* GeSc2Se2Te2 (R-3m): DFT-PBEsol calculated bandgap 0.00 eV
* Li2LaSi2 (P4/mmm): DFT-r2SCAN density of states within about 0.2 eV of the Fermi energy 0.500 states/eV per atom
* rhombohedral Mg7S2Te5 (#160): DFT-PBEsol hole eff. mass (directional harmonic avg.) 0.524 m₀
* trigonal ZnCd3S2Te2 (#156): SevenNet-0 (machine-learned potential) C44 9.52 GPa, ν_VRH 0.372, longitudinal sound speed in the polycrystalline material 3.319 km s⁻¹, transverse sound velocity vt of the polycrystalline aggregate 1.500 km s⁻¹, Debye temperature from elastic constants 163.0 K